[ωB97X-D3(BJ)] gaseous IrH(acac)(NH2), acac: acetylacetonate: dipole moment = 4.49 D
[scalar-relativistic r2SCAN] an isolated pair of neutral Te and La atoms, lowest electronic state found, positive if the La end is positive: permanent dipole moment (PDM) at R = 1.4 Å = 0.90 D, permanent dipole moment (PDM) at R = 1.5 Å = 1.24 D, permanent dipole moment (PDM) at R = 1.6 Å = 1.82 D, permanent dipole moment (PDM) at R = 1.8 Å = 0.71 D, permanent dipole moment (PDM) at R = 2 Å = 2.64 D, permanent dipole moment (PDM) at R = 2.2 Å = 3.88 D
[scalar-relativistic r2SCAN] two-atom system of uncharged Se and Re in free space, μ < 0 if Re is δ−, lowest-energy electronic solution found: permanent dipole moment (PDM) at R = 1.4 Å = -0.47 D, permanent dipole moment (PDM) at R = 1.5 Å = -0.14 D, permanent dipole moment (PDM) at R = 1.6 Å = 0.09 D, permanent dipole moment (PDM) at R = 1.8 Å = 0.97 D, permanent dipole moment (PDM) at R = 2 Å = 2.51 D, permanent dipole moment (PDM) at R = 2.2 Å = 3.37 D
[ωB97M-V without VV10//ωB97X-D3(BJ)] gaseous W(OMe)3, name: trimethoxotungsten: dipole moment = 2.29 D